crystal & symmetry & case & functional & cell length a [Å] & lattice parameter c [Å] & crystallographic density D$_x$ [g/cm^3] & average distance from each atom to its closest neighbor [Å] & shortest Ti–X distance (X in the first shell) [Å] & largest Ti–ligand distance in the first coordination shell [Å] \\
\hline
trigonal HfTi$_4$S$_3$Se$_7$ & P3m1 & (0001) plane strained biaxially by +1.2% & r2SCAN+D3(BJ) & 3.588 & 29.62 & 5.123 & 2.528 & 2.435 & 2.584 \\